Task: estimate the HSE06 result for CaBeAs<sub>2</sub> (P2<sub>1</sub>/m).
Answer: calculated band gap 0.0 eV

Q: What does GW (G₀W₀@r2SCAN) give for ZnSi<sub>2</sub>S<sub>5</sub> (C222)?
A: The calculated band gap is 4.3 eV.

Q: What does an optimally tuned hybrid with spin-orbit coupling give for CsKH2 (R-3m)?
A: The calculated band gap is 5.1 eV.

Task: estimate the r2SCAN result for Mo6Ni6C (Fd-3m).
Answer: calculated band gap 0.0 eV

Q: What does HSE06 give for CsInTe<sub>2</sub> (I4/mcm)?
A: The calculated band gap is 1.9 eV.
When it is measured, the band gap is 2.16 eV.

Task: estimate the DD-r2SCANH result for rock-salt NaF (Fm-3m).
Answer: calculated band gap 13.2 eV
Measurements on it find a band gap of 11.5 eV (approximate).

Task: estimate the r2SCAN result for Hg<sub>4</sub>SO<sub>4</sub> (C222).
Answer: calculated band gap 1.1 eV

Q: What does an optimally tuned hybrid with spin-orbit coupling give for Ra<sub>2</sub>TeF<sub>2</sub> (I4/mmm)?
A: The calculated band gap is 3.9 eV.

Q: What does r2SCAN give for Na2MnH2O (Cc)?
A: The calculated band gap is 2.0 eV.

Task: estimate the PBE0 result for K<sub>3</sub>(CO<sub>3</sub>)F (R-3c).
Answer: calculated band gap 6.5 eV

Task: estimate the r2SCAN result for SrSO<sub>4</sub> (strontium sulphate) (F-43m).
Answer: calculated band gap 4.4 eV

Q: What does r2SCAN give for RbMnCrS<sub>2</sub> (Cmme)?
A: The calculated band gap is 1.4 eV.

Task: estimate the r2SCAN result for Li<sub>2</sub>Eu<sub>2</sub>H<sub>5</sub>F (P4/mmm).
Answer: calculated band gap 0.0 eV

Q: What does r2SCAN give for Mg2CdMoO6 (R3)?
A: The calculated band gap is 2.4 eV.

Task: estimate the HSE06 result for AuI (aurous iodide) (P4<sub>2</sub>/ncm).
Answer: calculated band gap 2.2 eV

Task: estimate the HSE06 result for Cs<sub>3</sub>InBr<sub>6</sub> (P2<sub>1</sub>/c).
Answer: calculated band gap 4.1 eV